| Compound | System | Functional | Remark | Theoretical mean height above the valence band edge of the impurity band in the forbidden gap [eV] | Theoretical lower edge of the in-gap impurity band relative to the VBM [eV] | Theoretical maximum energy of the in-gap impurity band (IB), referenced to Ev [eV] | Degree of filling of the impurity band in the forbidden gap [%] | Weight of the in-gap impurity states on the O site [%] | Percentage of the dopant-induced band in the gap residing on the atoms next to oxygen [%] |
|---|---|---|---|---|---|---|---|---|---|
| GaSb (F-43m) with O replacing 3.12% of the Sb atoms (5.5×10²⁰ cm⁻³) | q = 0 dopants in a periodic supercell, undoped-host r2SCAN+rVV10 lattice parameters, 3m site symmetry, scalar-relativistic | r²SCAN | not checked against measurements; another form is close in energy, and other methods may prefer it; its carriers are neither clearly free nor bound | 0.46 | 0.00 | 0.68 | 50 | 5 | 26 |